Simulation summary

the reaction Al(CH3)Cl2* → AlCl2* + CH3* on Ru(0001) by rev-vdW-DF2 (remark: this method missed its lab check; a bond is so stretched that an adsorbate may be little more than its pieces; no saddle, as the path falls straight to the products) -> energy of the proposed path's top above the adsorbed reactant 0.23 eV
bond scission of adsorbed AlH2Cl that gives AlH2* and Cl* on molybdenum (110) by RPBE//rev-vdW-DF2 (remark: no saddle, as the path falls straight to the products) -> energy of the proposed path's top above the adsorbed reactant 0.31 eV, energy of the proposed path's top relative to the gas-phase reactant -2.26 eV
Ir(C2H4)* → Ir* + C2H4* step on aluminum/iridium-terminated IrAl(110) by optB88-vdW//rev-vdW-DF2 (remark: the same calculation in rev-vdW-DF2 missed its lab check; no saddle was found on the path) -> energy of the proposed path's top above the adsorbed reactant 1.11 eV